AcScO3 (R-3c) / r²SCAN / magnetic moment per atom 0.00 μB/atom
Ba3ZrO5 (P4/mmm) / GGA-PBE / magnetic moment per atom 0.00 μB/atom